* amorphous Ta–Ti–O (22 at.% Ta, 7.7 at.% Ti and 70.3 at.% O): r²SCAN+rVV10 (remark: a learned potential made the glass) high-frequency dielectric constant 4.69, static relative permittivity 23.1
* amorphous In–Al–Sn–O (31.4 at.% In, 4.3 at.% Al, 3.5 at.% Sn and 60.7 at.% O): r²SCAN+rVV10 (remark: a learned potential made the glass) high-frequency dielectric constant 4.28, static relative permittivity 15.0
* amorphous Ga38Sn33In29 oxide: r²SCAN+rVV10 (remark: a learned potential made the glass) high-frequency dielectric constant 4.09, static relative permittivity 14.4
* amorphous La–Pb–Hf–Bi–O (20.1 at.% La, 7.6 at.% Pb, 6.8 at.% Hf, 5.6 at.% Bi and 59.8 at.% O): r²SCAN+rVV10 (remark: a learned potential made the glass) high-frequency dielectric constant 4.61, static relative permittivity 24.9
* amorphous Hf–Al–Ti–O (23.7 at.% Hf, 6.2 at.% Al, 4.5 at.% Ti and 65.6 at.% O): r²SCAN+rVV10 (remark: a learned potential made the glass) high-frequency dielectric constant 4.32, static relative permittivity 18.8
* amorphous Nb–Ti–O (16.2 at.% Nb, 14.4 at.% Ti and 69.4 at.% O): r²SCAN+rVV10 (remark: a learned potential made the glass) high-frequency dielectric constant 4.98, static relative permittivity 27.3
* amorphous Si–Al–Ca–O (15.8 at.% Si, 14.6 at.% Al, 8.1 at.% Ca and 61.5 at.% O): r²SCAN+rVV10 (remark: a learned potential made the glass) high-frequency dielectric constant 2.56, static relative permittivity 7.28
* amorphous Si–O–Pb (25 at.% Si, 62.5 at.% O and 12.5 at.% Pb): r²SCAN+rVV10 (remark: a learned potential made the glass) high-frequency dielectric constant 2.92, static relative permittivity 9.82